1. hexagonal BaAgBi in P6₃/mmc, #194, (112̄0) surface, d_slab = 9.8 Å: WC (remark: doubtful: it includes the strain energy of another functional's geometry) surface energy γ 0.72 J/m2
2. orthorhombic Ti₂Co₇ in Fmmm, #69, (001) surface, d_slab = 17.4 Å: r2SCAN meta-GGA (remark: doubtful) surface energy γ 2.46 J/m2
3. tetragonal AgCuSb in I4/mmm, #139, (100) surface, d_slab = 6.3 Å: PET-OMAD-S (machine-learned potential) surface energy γ 0.86 J/m2
4. orthorhombic Pb₅Se₃Te₂ in Immm, #71, (010) surface, d_slab = 6.3 Å: HSE06 hybrid DFT surface energy γ 0.09 J/m2
5. Zr4Cu3 in I4/mmm, (101) surface, 12.7 Å film: EAM (force field) surface energy γ 1.49 J/m2
6. Nb2V2C3 in C2/m, (001) surface, 10.0 Å film: PET-OMat-S (machine-learned potential) surface energy γ 1.94 J/m2
7. MnGa2O4 in C2/m, (110) surface, 11.5 Å film: HSE06 hybrid DFT (remark: not the ground state) surface energy γ 0.93 J/m2
8. orthorhombic Sb₄Se₃Te₃ in Immm, #71, (010) surface, d_slab = 9.1 Å: SevenNet-l3i5 (machine-learned potential) surface energy γ 0.09 J/m2
9. 4H hexagonal metallic silver, (112̄0) surface, d_slab = 8.6 Å: HSE03 (remark: doubtful: it includes the strain energy of another functional's geometry) surface energy γ 0.83 J/m2; vs measured: Ag (Fm-3m): mean surface energy = 1.14 J/m² (crystal-vapor)
10. Sc3ZnAl2 in P4/mmm, (110) surface, 9.3 Å film: DFT-LDA (remark: doubtful: it includes the strain energy of another functional's geometry) surface energy γ 1.57 J/m2
11. tetragonal CoPd₂ in I4/mmm, #139, (001) surface, d_slab = 22.2 Å: DFT (PBEsol) surface energy γ 1.77 J/m2
12. TlSe-type thallium indium telluride, (101) surface, d_slab = 5.4 Å: DFT-LDA (remark: doubtful: it includes the strain energy of another functional's geometry) surface energy γ 0.27 J/m2
13. orthorhombic CuInS₂ (copper indium disulfide) in Pnma, #62, (110) surface, d_slab = 9.2 Å: BLYP (remark: doubtful: it includes the strain energy of another functional's geometry) surface energy γ 0.03 J/m2
14. MgZn2S2Se in Imm2, (010) surface, 11.8 Å film: r2SCAN meta-GGA surface energy γ 0.54 J/m2
15. orthorhombic FeCo₂B in Pnma, #62, (010) surface, d_slab = 13.0 Å: MACE-MPA-0 (machine-learned potential) surface energy γ 2.87 J/m2
16. tetragonal Fe₄Ni₅ in I4/mmm, #139, (100) surface, d_slab = 7.5 Å: HSE06 hybrid DFT (remark: doubtful: it includes the strain energy of another functional's geometry) surface energy γ 2.15 J/m2